Calculated properties

* Σ17 (223)[1-10] symmetric tilt grain boundary in fluorite CoSi2: PBEsol (remark: not checked against measurements; may include another fault beside the boundary; a lower structure may exist; may depend on the cell's size; the boundary is a wide layer) excess energy of the grain boundary per unit area 1.183 J/m2
* Σ33 (714)[11-2] symmetric tilt grain boundary in diamond-cubic Si: HSE06 (remark: not checked against measurements; may depend on the cell's size) excess energy of the grain boundary per unit area 0.596 J/m2
* Σ11 (441)/(-2-25)[1-10] asymmetric tilt grain boundary in CsCl-type IrAl: RPBE (remark: not checked against measurements) excess energy of the grain boundary per unit area 1.258 J/m2
* (031) twin interface in TiSi2 (C54 structure), conventional cell with a the shortest and c the longest edge: PBEsol (remark: not checked against measurements) excess energy of the grain boundary per unit area 0.740 J/m2
* asymmetric 82° (-5 5 -6)/(2 1 -1) GB in θ-phase CuAl2: PBEsol (remark: not checked against measurements; sensitive to the k-points) excess energy of the grain boundary per unit area 0.34 J/m2
* Σ29 (423)[11-2] symmetric tilt grain boundary in CsCl-type NiAl: r2SCAN (remark: not checked against measurements) excess energy of the grain boundary per unit area 1.244 J/m2, interfacial excess volume per unit area 0.31 Å
* Σ5 (310)[001] symmetric tilt grain boundary in fcc Ag: RPBE (remark: the same calculation in r2SCAN missed its lab check) excess energy of the grain boundary per unit area 0.435 J/m2
* (118)[1-10] symmetric tilt GB in C11b-structure MoSi2: r2SCAN (remark: not checked against measurements) excess energy of the grain boundary per unit area 2.229 J/m2, interfacial excess volume per unit area 0.30 Å
* asymmetric 40.5° grain boundary (5 -14 3)/(-5 -13 6) (Σ23) in bcc W: PBEsol (remark: not checked against measurements) excess energy of the grain boundary per unit area 2.62 J/m2
* the Σ9 (5 5 11)/(1 1 13)[1-10] asymmetric tilt grain boundary in fcc Ir: PBEsol (remark: the same calculation in r2SCAN missed its lab check) excess energy of the grain boundary per unit area 1.536 J/m2
* Σ43 (556)[1-10] symmetric tilt grain boundary in bcc Nb: RPBE (remark: the same calculation in r2SCAN missed its lab check; a lower structure may exist) excess energy of the grain boundary per unit area 1.231 J/m2
* Σ3 (11-1)/(-1-15)[1-10] asymmetric tilt grain boundary in L12 Al3Sc: r2SCAN (remark: not checked against measurements) excess energy of the grain boundary per unit area 0.876 J/m2, interfacial excess volume per unit area 0.40 Å